First-principles data

## vacancy-mediated diffusion of substitutional Mo paired with a vacancy on the Ni sublattice along the Σ3 (111)[1-10] symmetric tilt boundary of CsCl-type NiAl
DFT (PBEsol) results
remark: not checked against measurements
E_seg relative to the same defect in bulk NiAl (negative = bound): -0.57 eV